{"compound": "cadmoselite (cadmium selenide)", "system": "(101̄0)-oriented surface, slab thickness = 18.6 Å", "method": "r2SCAN", "remark": "doubtful: it includes the strain energy of another functional's geometry", "surface energy [J/m²]": 0.33}
{"compound": "Sc₄InN₅", "space_group": "R3̄m", "system": "neutral missing nitrogen atom (V_N) (site 3 of 3), 30-atom simulation cell, with respect to the elemental phases", "method": "PBE", "remark": "doubtful: it includes the strain energy of another functional's geometry", "defect formation energy [eV]": 3.51}
{"compound": "Zn₃CS", "space_group": "R32", "system": "neutral carbon interstitial (Cᵢ), 30-atom simulation cell, with respect to the elemental phases", "method": "PET-OMat-S (machine-learned potential)", "defect formation energy [eV]": 1.88}
{"compound": "lucabindiite (KAs₄O₆Cl)", "system": "silicon-on-arsenic substitution (Si_As), 1 out of 12", "method": "RPBE", "net spin moment of the cell [μB]": 1, "largest spin moment on one atom [μB]": 0.643}
{"compound": "CaCoNiAs2", "space_group": "I-4m2", "system": "(100) surface, 4.0 Å film", "method": "PBEsol", "remark": "doubtful", "largest spin moment on one atom [μB]": 0.000}
{"compound": "Ge₂STe", "space_group": "Cm", "method": "rSCAN", "computed smallest direct gap [eV]": 0.874}
{"compound": "Al₄As₃P", "space_group": "P4̄3m", "method": "r2SCAN+D3(BJ)", "hole mass (harmonic mean over directions) [m_e]": 0.288}
{"compound": "NiSnBr₆", "space_group": "R3", "system": "free-standing 2D crystal, 2-layer", "method": "rev-vdW-DF2", "largest spin moment on one atom [μB]": 1.337}
{"compound": "Al₃InN₄", "space_group": "P4̄3m", "system": "neutral missing nitrogen atom (V_N), simulation box of 32 atoms", "method": "LDA", "computed widest gap near the Fermi level [eV]": 2.745, "computed gap between filled and empty levels [eV]": 0.000}
{"compound": "tetragonal thallium indium ditelluride", "method": "PBE", "elastic constant C44 [GPa]": 10.57, "Poisson's ratio (Hill average)": 0.267, "longitudinal speed of sound in a polycrystal [km/s]": 2.208, "transverse speed of sound in a polycrystal [km/s]": 1.244, "elastic Debye temperature [K]": 126.3, "experiment": "Debye temperature 148 K (TlSe type)"}
{"compound": "W₃MoS₈", "space_group": "Pmm2", "system": "neutral missing tungsten atom (V_W) (site 3 of 3), simulation box of 24 atoms", "method": "PBE", "computed gap between filled and empty levels [eV]": 0.000}
{"compound": "TiSn₄S₁₀", "system": "free-standing 2D crystal", "method": "HSE06", "electron affinity [eV]": 5.53}
{"compound": "Pb₃HgSeTe₃ (010) surface", "space_group": "Amm2", "system": "slab thickness = 18.2 Å", "method": "PBE", "computed smallest direct gap [eV]": 0.770}
{"compound": "CuGaSTe", "space_group": "R3m", "system": "neutral sulfur interstitial (Sᵢ), 28-atom simulation cell, with respect to the elemental phases", "method": "SevenNet-0 (machine-learned potential)", "defect formation energy [eV]": 0.79}
{"compound": "manganese disulfide", "space_group": "P1̄", "system": "free-standing 2D crystal, 2-layer", "method": "r2SCAN+D3(BJ)", "remark": "doubtful", "mean electron mass [electron masses]": 5.20}
{"compound": "InAlO3", "space_group": "R3", "method": "HSE06", "computed band gap [eV]": 4.07}
{"compound": "Ir₄Pd (100) surface", "space_group": "C2/m", "system": "slab thickness = 4.0 Å", "method": "PBE", "work function [eV]": 5.22}
{"compound": "TiSSe", "system": "neutral missing selenium atom (V_Se) in a sheet, simulation box of 36 atoms", "method": "PBEsol", "remark": "doubtful", "density of states within about 0.4 eV of the Fermi level [states/eV per atom]": 0.314, "spin polarisation near the Fermi level [%]": 11.59}
{"compound": "lautite (CuAsS)", "space_group": "Pnma", "system": "P substituting for As, 25% P", "method": "TPSS", "density of states within about 0.4 eV of the Fermi level [states/eV per atom]": 0.094}
{"compound": "Ba₂Sr₂Mg₂P₃Cl₃", "space_group": "Cm", "method": "WC", "remark": "doubtful: it includes the strain energy of another functional's geometry", "energy of mixing from Ba4Mg2P3Cl3 and Sr4Mg2P3Cl3 in the C2/m structure [meV/atom]": 1.844}
{"compound": "CdZn₃S₂Se₂", "space_group": "P3m1", "method": "PET-OMat-S+D3(BJ) (machine-learned potential)", "volume [Å³ per atom]": 22.4}
{"compound": "GeSi₃O₈", "space_group": "Immm", "method": "r2SCAN", "lattice constant a [Å]": 5.452, "lattice constant b [Å]": 5.975, "lattice constant c [Å]": 6.023}
{"compound": "SnPtSe4", "space_group": "P-3m1", "system": "In substituting for Sn, 1 in 4", "method": "PBE+D3(BJ)", "lattice constant a [Å]": 3.823, "lattice constant c [Å]": 10.48, "mean distance from the doped site to its 6 nearest neighbours [Å]": 2.734, "change in volume per atom [%]": -1.648}
{"compound": "PtGe2", "system": "(100) film, about 12 Å thick, with Cu for the outermost Ge", "method": "LDA", "density of states within about 0.2 eV of the Fermi level [states/eV per atom]": 0.473}